Computed values

Sr4ZnN3 (C2/m), spin-restricted by r2SCAN meta-GGA => heat of formation -0.70 eV atom⁻¹